Crystal & Symmetry & System & Functional & Result \\
\hline
TaSi$_2$ & P3$_1$12 & $\mathrm{Ru_{Si}}$ defect, 1 in 18 & PBEsol & density of states within about 0.4 eV of the Fermi level 0.380 states/eV per atom \\
Mn$_3$Ir$_2$Pt$_{10}$Ga & P4mm & middle pair & r2SCAN & density of states within about 0.4 eV of the Fermi level 0.717 states/eV per atom; spin polarisation near the Fermi level 24.45 %; net spin moment of the cell 12.55 μB; largest spin moment on one atom 4.131 μB; interaction energy of the pair (negative for attraction) 0.160 eV \\
NdPdSb$_2$ & P4/nmm & - & PBEsol & density of states within about 0.4 eV of the Fermi level 1.902 states/eV per atom; spin polarisation near the Fermi level 67.85 %; largest spin moment on one atom 3.265 μB \\
Ti$_4$SnN$_2$O & P$\bar{6}$m2 & $\mathrm{v_{Ti}}^{×}$ defect (6-fold site), 32-atom cell & PBEsol & density of states within about 0.4 eV of the Fermi level 0.518 states/eV per atom \\